According to DFT-r2SCAN, an O atom (bonded to 1 In, 2 Ga and 1 Zn; 3.08 Å from the defect) at an O vacancy (charge 0; the missing O was bonded to 1 In, 1 Ga and 2 Zn; nearest metals In at 1.7 Å, Ga at 1.7 Å, Zn at 2.4 Å, Zn at 2.8 Å and In at 3.6 Å) in amorphous InGaZnO4 (a-InGaZnO4) (remark: such values missed their lab check; a learned potential made the glass; the sign means little, as η is near 1) has a quadrupole coupling C_Q of ¹⁷O of -2.71 MHz and a field-gradient asymmetry η of 0.98.